DFT results

Pd4AuSn (space group C2/m), -1.5% uniaxial strain along [001] / r2SCAN+SOC / density of states within about 0.2 eV of the Fermi energy: 0.395 states/eV per atom / elastic strain energy: 1.253 meV atom⁻¹ / uniaxial stress (tension positive): -1.765 GPa